Calculated properties

formula  system  theory  remark  result
amorphous SiO2 with 4.1 F atoms/nm²  Cl atom (in BCl2; bonded to B; one of 2 alike) of reacted BCl3 (split into BCl2 (on O) and Cl (on Si)), coverage 0.69 per nm²  PBEsol ΔSCF on r²SCAN+rVV10 geometries  not checked against measurements; one small patch, and a learned potential made the glass; the surface is metastable, as it has a lower form; other products may be lower  Cl 2p3/2 binding energy shift relative to Cl bonded to B in gas-phase BCl3 -0.61 eV
Si(100)-(2×1), with one H on each dimer atom  Cl atom (in ClMoO2; bonded to Mo) of the adsorbed product of the step Si-H* + MoO2Cl2 → Si-MoO2Cl* + HCl, coverage 0.85 per nm²  HSE06 ΔSCF on r²SCAN+rVV10 geometries  not checked against measurements; the product may have lower forms; less sure, as electrons probably drifted into a level that the hole pulls down  Cl 2p3/2 binding energy shift relative to Cl bonded to Mo in gas-phase MoO2Cl2 -2.52 eV
clean (010) face of orthorhombic NiSi (Pnma, shortest axis b)  Cl atom (in Cl2P; bonded to P) of reacted PCl3 (split into Cl2P (on Ni and Si) and Cl (on Si)), coverage 0.89 per nm²  r²SCAN ΔSCF on r²SCAN+rVV10 geometries  not checked against measurements; the thin slab distorts; the surface is metastable, as it has a lower form; other products may be lower  Cl 2p3/2 CLS vs. P-bonded Cl in gas-phase PCl3 (WF of the adsorbate-free surface added) -2.63 eV; initial-state contribution to the Cl 2p3/2 core-level shift relative to Cl bonded to P in gas-phase PCl3, with the work function of the adsorbate-free surface added 0.04 eV; Cl 2p3/2 final-state shift (screening part only) vs. P-bonded Cl in PCl3(g), after adding the adsorbate-free surface work function -2.67 eV
amorphous Al2O3 with 7.2 OH per nm²  Cl atom (bonded to Si; accepting 2 H bonds from O) of intact adsorbed SiH3Cl, coverage 0.90 per nm²  HSE06 ΔSCF on r²SCAN+rVV10 geometries  not checked against measurements; one small patch, and a learned potential made the glass; the surface is metastable, as it has a lower form; a bond of the surface opens  Cl 2p3/2 binding energy shift relative to Cl bonded to Si in gas-phase SiH3Cl -2.86 eV
clean (-111) face of HfO2 in the monoclinic phase  Cl atom (bonded to 2 Hf of the surface) of reacted SiCl4 (split into Cl3Si (on Hf and O) and Cl (on Hf)), coverage 0.76 per nm²  PBEsol ΔSCF on r²SCAN+rVV10 geometries  not checked against measurements; other products may be lower  Cl 2p3/2 binding energy shift relative to Cl bonded to Si in gas-phase SiCl4 -3.15 eV
bare amorphous InGaZnO4  Cl atom (bonded to Ga of the surface) of reacted BCl3 (split into BCl2 (on O and Zn) and Cl (on Ga)), coverage 0.86 per nm²  r²SCAN ΔSCF on r²SCAN+rVV10 geometries  not checked against measurements; one small patch, and a learned potential made the glass; other products may be lower  Cl 2p3/2 binding energy shift relative to Cl bonded to B in gas-phase BCl3 -2.12 eV; initial-state component of the Cl 2p3/2 binding energy shift with respect to Cl bound to B in gaseous BCl3 -0.56 eV; final-state component ΔE_final of the Cl 2p3/2 shift from Cl bonded to B in BCl3 gas -1.56 eV
clean Ir(111) surface  Cl atom (bonded to Al) of intact adsorbed AlMeCl2, coverage 0.98 per nm²  RPBE ΔSCF on r²SCAN+rVV10 geometries  not checked against measurements  core-level Cl 2p3/2 binding-energy shift (relative to Cl bonded to Al in gaseous AlMeCl2, after adding the adsorbate-free surface's work function) -2.13 eV
AlN(0001) with 75% NH2 and 25% NH3 on the top-layer Al sites  Cl atom (no bond to the surface; accepting 3 H bonds from N) of reacted HCl (split into Cl (with no bond to the surface) and H (on N)), coverage 1.00 per nm²  PBEsol ΔSCF on r²SCAN+rVV10 geometries  not checked against measurements; the slab has an unscreened polarization field; other products may be lower  Cl 2p3/2 binding energy shift relative to Cl bonded to H in gas-phase HCl -6.47 eV
clean Mo(110) surface  Cl atom (bonded to Si; one of 2 alike) of intact adsorbed Si2Cl6, coverage 0.89 per nm²  r²SCAN ΔSCF on r²SCAN+rVV10 geometries  not checked against measurements; at best metastable, as a reacted form is lower; a charge-transfer final state, so the main line may lie higher  Cl 2p3/2 CLS vs. Si-bonded Cl in gas-phase Si2Cl6 (WF of the adsorbate-free surface added) -1.21 eV; Cl 2p3/2 final-state shift (screening part only) vs. Si-bonded Cl in Si2Cl6(g), after adding the adsorbate-free surface work function -2.19 eV
NH2- and NH-covered beta-phase Si3N4(10-10) (4.5 and 4.5 per nm², respectively)  Cl atom (bonded to Hf; one of 4 alike) of intact adsorbed HfCl4, coverage 0.76 per nm²  HSE06 ΔSCF on r²SCAN+rVV10 geometries  not checked against measurements  Cl 2p3/2 binding energy shift relative to Cl bonded to Hf in gas-phase HfCl4 -3.53 eV
bare NiAl(110)  Cl atom (bonded to Ni and 2 Al of the surface; one of 2 alike) of reacted Cl2 (split into 2 × Cl (on Al and Ni)), coverage 1.08 per nm²  r²SCAN ΔSCF on r²SCAN+rVV10 geometries  not checked against measurements; other products may be lower  Cl 2p3/2 binding energy plus the adsorbate-free surface's work function, minus the same level's binding energy for Cl bonded to Cl in gas-phase Cl2 -4.34 eV; Cl 2p3/2 core-level shift in the initial-state approximation (referenced to Cl bonded to Cl in gas-phase Cl2, with the pre-adsorption work function added) -0.68 eV; screening contribution to the Cl 2p3/2 binding energy shift vs. Cl bonded to Cl in gaseous Cl2 (adsorbate-free surface work function added) -3.66 eV
clean W(110) surface  Cl atom (in BCl; bonded to B) of reacted BCl3 (split into BCl (on W) and 2 × Cl (on W)), coverage 0.88 per nm²  RPBE ΔSCF on r²SCAN+rVV10 geometries  not checked against measurements; other products may be lower  Cl 2p3/2 CLS vs. B-bonded Cl in gas-phase BCl3 (WF of the adsorbate-free surface added) -3.59 eV
bare Ru(0001)  Cl atom (bonded to Si, and to Ru of the surface; one of 2 alike) of intact adsorbed Si2Cl6, coverage 0.99 per nm²  PBEsol ΔSCF on r²SCAN+rVV10 geometries  not checked against measurements; at best metastable, as a reacted form is lower  Cl 2p3/2 CLS vs. Si-bonded Cl in gas-phase Si2Cl6 (WF of the adsorbate-free surface added) -1.04 eV
O/TiN(111) (1 ML in bulk-continuation N sites, 1/3 of the O present as OH)  Cl atom (bonded to Ti of the surface; accepting an H bond from O; one of 2 alike) of reacted Cl2 (split into 2 × Cl (on Ti)), coverage 1.08 per nm²  PBEsol ΔSCF on r²SCAN+rVV10 geometries  not checked against measurements; an idealized termination; other products may be lower  Cl 2p3/2 binding energy plus the adsorbate-free surface's work function, minus the same level's binding energy for Cl bonded to Cl in gas-phase Cl2 -5.82 eV
bare RuAl(110)  Cl atom (bonded to W, and to Ru of the surface; Cl-W 2.32 Å, Cl-surface Ru 2.41 Å) of intact adsorbed WOCl4, coverage 1.00 per nm²  RPBE ΔSCF on r²SCAN+rVV10 geometries  not checked against measurements; at best metastable, as a reacted form is lower  Cl 2p3/2 CLS vs. W-bonded Cl in gas-phase WOCl4 (WF of the adsorbate-free surface added) -2.07 eV
Si0.5Ge0.5(100)-(2×1), with one H on each dimer atom  Cl atom (in ClMoO2; bonded to Mo) of the adsorbed product of the step Si-H* + MoO2Cl2 → Si-MoO2Cl* + HCl, coverage 0.82 per nm²  PBEsol ΔSCF on r²SCAN+rVV10 geometries  not checked against measurements; one random arrangement of the alloy; the product may have lower forms; less sure, as electrons probably drifted into a level that the hole pulls down  Cl 2p3/2 binding energy shift relative to Cl bonded to Mo in gas-phase MoO2Cl2 -2.82 eV